{"compound": "rhombohedral RuCaO3 (11-20)", "space_group": "R-3c", "system": "11.0 Å film", "method": "DFT (r2SCAN)", "remark": "doubtful", "work function [eV]": 4.52}
{"compound": "Y2TeS", "space_group": "P63/mmc", "system": "(11-20) surface, 10.0 Å film", "method": "hybrid DFT (HSE06)", "work function [eV]": 2.84}
{"compound": "tetragonal CuPd2Fe (100)", "space_group": "I4/mmm", "system": "7.8 Å film", "method": "DFT (r2SCAN)", "work function [eV]": 4.54}
{"compound": "monoclinic TaHfS2Se2", "space_group": "Cm", "system": "two-dimensional crystal, 1 layer", "method": "HSEsol", "remark": "doubtful", "work function [eV]": 4.99}
{"compound": "CuHfSc", "system": "(100) slab, about 8 Å thick, with Au for the outermost Cu", "method": "DFT (r2SCAN)", "work function [eV]": 3.50}
{"compound": "cubic ZnCuRhHf (110)", "space_group": "F-43m", "system": "8.7 Å film", "method": "r²SCAN+SOC", "work function [eV]": 4.43}
{"compound": "monoclinic SnHfS2Te2", "space_group": "P2/m", "system": "two-dimensional crystal, 2 layers", "method": "LDA+SOC", "remark": "doubtful", "work function [eV]": 5.59}
{"compound": "TiNi2Ga", "space_group": "P4/mmm", "system": "(110) surface, 6.4 Å film", "method": "hybrid DFT (HSE06)", "work function [eV]": 4.45}
{"compound": "rhombohedral Mo6Ta (0001)", "space_group": "R-3m", "system": "6.4 Å film", "method": "vdW-DF2", "work function [eV]": 4.33}
{"compound": "TiZr3S8", "system": "neutral sulfur monovacancy (V(S)) (next to 3 Zr) in a sheet, 36-atom cell", "method": "DFT (PBEsol)", "remark": "doubtful", "work function [eV]": 5.28}
{"compound": "hexagonal GaPt2Mg4Ge (11-20)", "space_group": "P-6m2", "system": "4.4 Å film", "method": "DFT (PBEsol)", "work function [eV]": 3.89}
{"compound": "Co6V7", "system": "(10-11) slab, about 8 Å thick, with Fe for the outermost Co", "method": "BEEF-vdW", "remark": "doubtful: the cells may differ in a second way, such as a distortion that only some of them made, so their differences needn't come from the stated change", "work function [eV]": 4.47}
{"compound": "trigonal YLa2O3 (10-10)", "space_group": "P-3m1", "system": "12.1 Å film", "method": "BEEF-vdW", "work function [eV]": 3.13}
{"compound": "monoclinic Ir2Y5 (001)", "space_group": "C2/c", "system": "10.6 Å film", "method": "v2-sregTM", "work function [eV]": 3.28}
{"compound": "hexagonal ZrSc2O (10-10)", "space_group": "P6_3/mmc", "system": "8.2 Å film", "method": "hybrid DFT (HSE06)", "work function [eV]": 2.72}
{"compound": "tetragonal NiTiMg (100)", "space_group": "P4/nmm", "system": "6.0 Å film", "method": "DFT (PBEsol)", "work function [eV]": 3.75}